PBE run on NbRe2 (I4/mmm) finished: stiffness matrix element C33 = 456.2 GPa, stiffness matrix element C44 = 137.4 GPa, ν_H = 0.305, longitudinal wave speed c_L in a polycrystal = 5.381 km s⁻¹, isotropic aggregate V_S = 2.852 km s⁻¹, Debye temperature from elastic constants = 377.3 K
PBE+D3 run on Al₂SeS (P6̄m2, hexagonal), on the lattice of Ga2SeS finished: stiffness matrix element C33 = 47.34 GPa, stiffness matrix element C44 = 11.01 GPa, ν_H = 0.253
PBEsol run on ThRu3Si2 (P6/mmm) finished: stiffness matrix element C33 = 305.0 GPa, stiffness matrix element C44 = 105.0 GPa, ν_H = 0.302, longitudinal wave speed c_L in a polycrystal = 5.775 km s⁻¹, isotropic aggregate V_S = 3.074 km s⁻¹, Debye temperature from elastic constants = 405.0 K
LDA run on GaAlP₂ (P3m1, trigonal), on the lattice of GaAlAs2 finished: stiffness matrix element C33 = 135.3 GPa, stiffness matrix element C44 = 40.00 GPa, ν_H = 0.155, longitudinal wave speed c_L in a polycrystal = 6.238 km s⁻¹, isotropic aggregate V_S = 3.986 km s⁻¹, Debye temperature from elastic constants = 463.6 K